{"formula": "VMnRuZn", "sg": "F-43m, No. 216", "case": "Hg_Zn, 1 in 8", "xc": "r2SCAN", "remark": "doubtful", "a-axis length [Å]": 6.017, "avg. dopant–NN distance (8 neighbors) [Å]": 2.705, "ΔV_atom/V_atom [%]": 2.049}
{"formula": "TiPdGe", "sg": "P-62m, No. 189", "case": "Pb_Ge (next to 6 Pd and 3 Ti), 16.7% Pb", "xc": "r2SCAN", "a-axis length [Å]": 6.701, "c lattice constant [Å]": 3.755, "avg. dopant–NN distance (9 neighbors) [Å]": 2.784, "ΔV_atom/V_atom [%]": 4.380}